{"formula": "MgCuAl", "sg": "Imma", "case": "at 10 GPa", "xc": "HSE06", "average DOS within approximately ±0.2 eV of the Fermi level [states/eV per atom]": 0.184}
{"formula": "YTiSi", "sg": "P4/nmm", "xc": "vdW-DF-cx", "average DOS within approximately ±0.2 eV of the Fermi level [states/eV per atom]": 1.073}
{"formula": "SrNb2Cu2", "sg": "I4/mmm", "case": "using the SrNb2Ir2 cell parameters", "xc": "HSE06", "average DOS within approximately ±0.2 eV of the Fermi level [states/eV per atom]": 1.232}
{"formula": "Mo3B4", "sg": "Immm", "case": "using the Ta3B4 cell parameters", "xc": "PBEsol", "average DOS within approximately ±0.2 eV of the Fermi level [states/eV per atom]": 0.505}
{"formula": "TaNbS2Se2", "sg": "P3m1", "xc": "HSE06+D3(BJ)", "average DOS within approximately ±0.2 eV of the Fermi level [states/eV per atom]": 0.662}
{"formula": "ordered Hf0.5Zr1.5Zn", "sg": "P4mm", "xc": "r²SCAN+rVV10", "average DOS within approximately ±0.2 eV of the Fermi level [states/eV per atom]": 0.837}
{"formula": "Rh2Sn3Pb", "sg": "Fmm2", "xc": "WC", "average DOS within approximately ±0.2 eV of the Fermi level [states/eV per atom]": 0.437}
{"formula": "CaIr2Al3", "sg": "P4/mmm", "xc": "HISS", "average DOS within approximately ±0.2 eV of the Fermi level [states/eV per atom]": 0.167, "shear modulus (VRH average) [GPa]": 98.67, "Young's modulus (Voigt–Reuss–Hill average) [GPa]": 237.4, "second-order elastic constant C11 [GPa]": 316.6, "second-order elastic constant C12 [GPa]": 55.36, "second-order elastic constant C13 [GPa]": 68.61}